{"compound": "tetragonal Ga4Pt3Sr", "space_group": "P4/mmm, no. 123", "method": "HSE", "N(E) within ~0.2 eV of E_F [states/eV per atom]": 0.362, "polycrystalline shear modulus in the Voigt-Reuss-Hill approximation [GPa]": 17.64, "VRH-averaged elastic modulus E [GPa]": 49.94, "C11 [GPa]": 127.6, "C12 [GPa]": 64.00, "C13 [GPa]": 101.1}
{"compound": "orthorhombic Cd2SeTe", "space_group": "Pmmn, no. 59", "method": "GGA-PBEsol", "N(E) within ~0.2 eV of E_F [states/eV per atom]": 0.302}
{"compound": "cubic Ti7Ge", "space_group": "Pm-3, no. 200", "method": "HSE", "N(E) within ~0.2 eV of E_F [states/eV per atom]": 0.923}
{"compound": "rhombohedral ZnCuSr2", "space_group": "R3m, no. 160", "system": "cell parameters taken from Sr2PtZn", "method": "OFR2", "N(E) within ~0.2 eV of E_F [states/eV per atom]": 0.714, "mean carrier speed at the Fermi energy [10⁵ m/s]": 4.863}
{"compound": "cubic GaPd2Mn", "space_group": "Fm-3m, no. 225", "method": "r2SCAN+rVV10", "N(E) within ~0.2 eV of E_F [states/eV per atom]": 0.422, "mean carrier speed at the Fermi energy [10⁵ m/s]": 7.742, "spin polarization ratio near the Fermi energy [%]": -18.05, "largest atomic spin magnetic moment [μB]": 4.164}
{"compound": "tetragonal Al3Ti2", "space_group": "P4/m, no. 83", "method": "LAK", "N(E) within ~0.2 eV of E_F [states/eV per atom]": 0.560}
{"compound": "tetragonal AlSr2BaO", "space_group": "P4/mmm, no. 123", "method": "revTPSS", "N(E) within ~0.2 eV of E_F [states/eV per atom]": 0.841}
{"compound": "tetragonal Mo2ZrB2", "space_group": "I4/mmm, no. 139", "method": "LDA (VWN)", "N(E) within ~0.2 eV of E_F [states/eV per atom]": 0.342}
{"compound": "tetragonal AuNiHf2", "space_group": "P4mm, no. 99", "method": "GGA-PBEsol", "N(E) within ~0.2 eV of E_F [states/eV per atom]": 0.602, "mean carrier speed at the Fermi energy [10⁵ m/s]": 3.955, "polycrystalline shear modulus in the Voigt-Reuss-Hill approximation [GPa]": 62.92, "VRH-averaged elastic modulus E [GPa]": 166.0, "C11 [GPa]": 207.7, "C12 [GPa]": 116.3}
{"compound": "rhombohedral CuPtSr2", "space_group": "R3m, no. 160", "system": "cell parameters taken from Sr2NiCu", "method": "GGA-PBEsol", "N(E) within ~0.2 eV of E_F [states/eV per atom]": 0.726, "mean carrier speed at the Fermi energy [10⁵ m/s]": 4.082}
{"compound": "cubic Sc6Zn2O", "space_group": "Fm-3m, no. 225", "method": "HSE", "N(E) within ~0.2 eV of E_F [states/eV per atom]": 0.745, "polycrystalline shear modulus in the Voigt-Reuss-Hill approximation [GPa]": 54.82, "VRH-averaged elastic modulus E [GPa]": 133.4, "C11 [GPa]": 135.9, "C12 [GPa]": 49.97, "C44 [GPa]": 64.51}
{"compound": "tetragonal ZnCaO2", "space_group": "P4/mmm, no. 123", "method": "WC", "N(E) within ~0.2 eV of E_F [states/eV per atom]": 0.076}
{"compound": "tetragonal AlNiPt2", "space_group": "P4/mmm, no. 123", "method": "GGA-PBEsol", "N(E) within ~0.2 eV of E_F [states/eV per atom]": 0.889, "mean carrier speed at the Fermi energy [10⁵ m/s]": 2.915, "polycrystalline shear modulus in the Voigt-Reuss-Hill approximation [GPa]": 100.4, "VRH-averaged elastic modulus E [GPa]": 263.8, "C11 [GPa]": 347.2, "C12 [GPa]": 184.1}
{"compound": "cubic InCu7", "space_group": "Fm-3m, no. 225", "system": "cell parameters taken from Pt7In", "method": "DFT-LDA", "N(E) within ~0.2 eV of E_F [states/eV per atom]": 0.254}
{"compound": "C40 VSi2", "space_group": "P6222", "system": "+1.5% shear strain between [11-20] and [1-100]", "method": "GGA-PBEsol", "N(E) within ~0.2 eV of E_F [states/eV per atom]": 0.587, "ΔE vs. the undeformed cell [meV atom⁻¹]": 1.467, "tangential stress [GPa]": 2.513}
{"compound": "orthorhombic Co2Mo", "space_group": "Immm, no. 71", "system": "(001) biaxial strain, ε = +1%", "method": "r2SCAN+rVV10", "N(E) within ~0.2 eV of E_F [states/eV per atom]": 0.799, "mean carrier speed at the Fermi energy [10⁵ m/s]": 3.527, "spin polarization ratio near the Fermi energy [%]": -36.82, "largest atomic spin magnetic moment [μB]": 1.445}
{"compound": "tetragonal Au4Nb", "space_group": "I4/m, no. 87", "system": "-2.4% uniaxial deformation along [001], cell otherwise fixed", "method": "r²SCAN", "N(E) within ~0.2 eV of E_F [states/eV per atom]": 0.893, "ΔE vs. the undeformed cell [meV atom⁻¹]": 6.789, "stress along the uniaxial loading direction (positive for tension) [GPa]": -5.175}
{"compound": "Ni3GaSi2", "space_group": "P6/mmm", "method": "DFT-LDA", "N(E) within ~0.2 eV of E_F [states/eV per atom]": 0.338}
{"compound": "orthorhombic Al3Ca2", "space_group": "Immm, no. 71", "method": "LDA (VWN)", "N(E) within ~0.2 eV of E_F [states/eV per atom]": 0.638}
{"compound": "tetragonal AlPt2ZrCa", "space_group": "I-4m2, no. 119", "method": "rev-vdW-DF2", "N(E) within ~0.2 eV of E_F [states/eV per atom]": 0.775}
{"compound": "tetragonal Ru2BaGeAs", "space_group": "I4mm, no. 107", "method": "HSE", "N(E) within ~0.2 eV of E_F [states/eV per atom]": 0.328, "polycrystalline shear modulus in the Voigt-Reuss-Hill approximation [GPa]": 57.34, "VRH-averaged elastic modulus E [GPa]": 136.8, "C11 [GPa]": 202.1, "C12 [GPa]": 60.00, "C13 [GPa]": 37.22}
{"compound": "Mg2Pd3Sb", "space_group": "P-3m1", "method": "OFR2", "N(E) within ~0.2 eV of E_F [states/eV per atom]": 0.370}
{"compound": "tetragonal SnIn", "space_group": "P4/mmm, no. 123", "system": "-2% [100] uniaxial strain", "method": "r²SCAN", "N(E) within ~0.2 eV of E_F [states/eV per atom]": 0.482, "mean carrier speed at the Fermi energy [10⁵ m/s]": 11.89}
{"compound": "tetragonal Ni2RuW", "space_group": "I4/mmm, no. 139", "method": "DFT-LDA", "N(E) within ~0.2 eV of E_F [states/eV per atom]": 1.029, "mean carrier speed at the Fermi energy [10⁵ m/s]": 2.581}